| Crystal | Case | Theory | Remark | Result |
|---|---|---|---|---|
| gaseous tris(dimethylamido)antimony (Sb(NMe2)3) | Sb atom (bonded to 3 N), isolated molecule | r2SCAN on r2SCAN+rVV10 geometries | - | initial-state Bader charge of Sb (no core hole) 1.57 e; Bader charge of Sb with the core hole (hole charge included) 1.84 e |
| NH$_{2}$/NH-terminated amorphous Si$_{3}$N$_{4}$ (4.3 NH$_{2}$/nm², 4.3 NH/nm²) | reaction [C4H10O3Si]H* + Ru(EtCp)2 → [C4H10O3Si]Ru(EtCp)* + EtCpH (Ru(EtCp)2 = bis(ethylcyclopentadienyl)ruthenium) at a full inhibitor layer of butyltrihydroxysilane (bound by Si(nBu)(OH)3 + NH2* → SiC4H11O3* + NH3; 3.4 per nm²), less one molecule per cell,, at a gas pressure of 10 Pa, in a 1.16 nm² simulation cell | transition-state theory on ωB97M-V//r2SCAN+rVV10 | not checked against measurements; its edge-sharing tetrahedra may be unusually reactive; one patch of a glass that a learned potential made; the reference layer relaxed to a lower form; the slab has a lower form; with estimated vibrations | Arrhenius activation energy E$_{a}$ with the adsorbed state as initial state, T = 250 °C 2.50 eV; lg(k/s⁻¹) for the reaction starting from the adsorbed state, 250 °C -11.1; common logarithm of the rate coefficient for the reverse process (per second) at 250 °C 4.2; Arrhenius activation energy for product desorption into the gas phase at 250 °C 1.69 eV; log10(k$_{des}$/s⁻¹) of the gaseous product at 250 °C 2.1; log10 of forward reaction events per site per second at 250 °C, disregarding the reverse reaction -12.7 |
| TS2 (Si(OH)$_{3}$-OSiH$_{3}$ + HCl, Si–O cleavage, SiO$_{2}$ cluster model, aq.) | 3 further explicit waters, etchant at 1 mol/L, its parts already together, associative path; at this point: Si-O breaks | B3LYP-D4/C-PCM | - | silicon–oxygen separation along the bond to the leaving group 2.193 Å; unsigned wavenumber of the imaginary mode 128 cm-1 |
| the gas-phase dissociative electron attachment e⁻ + BCl2(NHMe) → BCl2 + NHMe⁻ | - | ωB97M-V//ωB97X-D3(BJ) | not checked against measurements | reaction threshold energy from thermochemistry at 0 K 5.29 eV |
| MeSH adsorbed on bare cubic TaN(100), distorted | molecular adsorption, coverage 0.65 nm⁻² | rev-vdW-DF2 | the thin slab distorts; the surface is metastable, as it has a lower form | shortest S(adsorbate)-Ta(surface) bond length 2.61 Å |
| c-indium sesquioxide | Cu$_{\mathrm{In}}$ center, In site with 6 O ligands, mean bond length 2.18 Å, net spin moment 3 μB when the charge is +1 and 2 μB when it is 0 | DFT-HSE06 | the spin is unsure; such barriers missed their lab check, and real ones can be far lower | height of the crossing point above the initial-state minimum in the configuration coordinate diagram, electron capture at q = +1 0.36 eV |
| surface reaction CF$_{3}$CO_ads → CF$_{3}$_ads + CO_ads on Rh(111) with an O precoverage of 6.0 × 10¹⁴ atoms/cm² | surface cell area 1.01 nm² | harmonic transition-state theory on rev-vdW-DF2 | this method missed its lab check on clean surfaces' barriers; the layer rearranges into a higher form than its reference, and a lower one may exist | log10 k$_{fwd}$ (s⁻¹) at 200 °C -2.9; log10 k$_{fwd}$ (s⁻¹) at 300 °C 0.2; log10 k$_{fwd}$ (s⁻¹) at 400 °C 2.3; log10 of the reverse rate coefficient in s⁻¹ per surface site at 300 °C, for unit coverages of the reacting species -9.1 |
| CH$_{3}$N(C)CH$_{2}$CH$_{2}$N(CH)CH$_{3}$(ads) → CH$_{3}$N(C)CH$_{2}$CH$_{2}$N(C)CH$_{3}$(ads) + H(ads) on CoAl(110) with mixed Al/Co termination | - | RPBE//rev-vdW-DF2 | not checked against measurements | ΔE of reaction with adsorbates at infinite separation -0.97 eV |